Simulation summary

formula, case, method, remark, θ_tilt of the chains (vs surface normal) [degrees]
unmodified molybdenum (110), "ordered monolayer of the carboxylic acid C7H5F9O2 (R-COOH → RCOO* + ½ H2, R = 1H,1H,2H,2H-perfluorohexyl), surface density 3.58 molecules per nm², 1 in each cell", rev-vdW-DF2, "this kind of calculation missed its lab check; such tilts were far too large; a carboxylate has bent over, and binds through its carbon too", 35